intermetallic Ba7Pt5 (C2/m); r2SCAN; shear modulus: 13 GPa; Young's modulus: 33 GPa
Mn5Pt6Sb5 (I-4); r2SCAN; shear modulus: 32 GPa; Young's modulus: 87 GPa
zinc titanium molybdenum oxide Zn4TiMo3O12 (Cm); r2SCAN; shear modulus: 69 GPa; Young's modulus: 183 GPa
Ti15SiO32 (I-4m2); r2SCAN+U; shear modulus: 65 GPa; Young's modulus: 176 GPa
holmium lutetium ruthenium silicide Ho2LuRu2Si3 (Cmcm); r2SCAN; shear modulus: 73 GPa; Young's modulus: 182 GPa
VO2(B); r2SCAN; shear modulus: 65 GPa; Young's modulus: 173 GPa
LiYC3Te2 (P21/m); r2SCAN+rVV10; shear modulus: 28 GPa; Young's modulus: 73 GPa
Re7CN2 (P-6m2); PBEsol; shear modulus: 236 GPa; Young's modulus: 598 GPa
barium beryllium arsenide BaBe2As2 (I4/mcm); r2SCAN+rVV10; shear modulus: 31 GPa; Young's modulus: 76 GPa
Ba12MoSn2SbP12 (P1); r2SCAN+rVV10; shear modulus: 22 GPa; Young's modulus: 57 GPa
rubidium silver phosphide Rb13Ag2P5 (P-3m1); r2SCAN+rVV10; shear modulus: 8 GPa; Young's modulus: 21 GPa
ZrFeCo (Imma); r2SCAN; shear modulus: 68 GPa; Young's modulus: 176 GPa
Mg2GaSbO6 (R3); r2SCAN+rVV10; shear modulus: 94 GPa; Young's modulus: 238 GPa
intermetallic CrFe2Co4Pt9 (P4/mmm); r2SCAN; shear modulus: 97 GPa; Young's modulus: 254 GPa
NbFe10Co18Ni4Cu2Ga13 (Pm); r2SCAN; shear modulus: 87 GPa; Young's modulus: 224 GPa
Hf18Si11N22 (P-62m); r2SCAN; shear modulus: 98 GPa; Young's modulus: 249 GPa